Simulation summary

Q: What does the study of adsorption in HSE06+D4 (starting from r2SCAN's structures) give for the (010) surface of NiWO4 (space group P2/c)?
A: The adsorption energy of OH by HSE06+D4 is 1.98 eV.

Q: What does the study of adsorption in HSE06+D4 (starting from r2SCAN's structures) give for the (10-10) face of CSiTi2 MAX phase?
A: The adsorption energy of OH by HSE06+D4 is -1.20 eV, the adsorption energy of Cl by HSE06+D4 is -1.88 eV and the adsorption energy of Cl less that of OH by HSE06+D4 is -0.69 eV.

Task: estimate the the study of adsorption in HSE06+D4 (starting from r2SCAN's structures) result for the (10-12) face of trigonal GdLa2O3 (space group No. 164).
Answer: adsorption energy of OH by HSE06+D4 -2.15 eV

Q: What does the study of adsorption in HSE06+D4 (starting from r2SCAN's structures) give for the (010) face of wolframite-type NbO4Sc (space group No. 13)?
A: The adsorption energy of OH by HSE06+D4 is 2.001 eV.

Q: What does the study of adsorption in HSE06+D4 (starting from r2SCAN's structures) give for the (101) face of cementite-type PPd3?
A: The adsorption energy of OH by HSE06+D4 is 0.13 eV, the adsorption energy of O by HSE06+D4 is 0.66 eV and the adsorption energy of O less that of OH by HSE06+D4 is 0.53 eV.

Task: estimate the the study of adsorption in HSE06+D4 (starting from r2SCAN's structures) result for the (010) face of orthorhombic CuGe4Zr2 (space group No. 63) (slab: large).
Answer: adsorption energy of OH by HSE06+D4 -0.222 eV

Q: What does the study of adsorption in HSE06+D4 (starting from r2SCAN's structures) give for the (110) face of cubic BaO6SrWZn (space group No. 216)?
A: The adsorption energy of OH by HSE06+D4 is 0.65 eV.

Task: estimate the the study of adsorption in HSE06+D4 (starting from r2SCAN's structures) result for the (100) face of tetragonal BaO3Ti (space group No. 99) (slab: large).
Answer: adsorption energy of OH by HSE06+D4 1.07 eV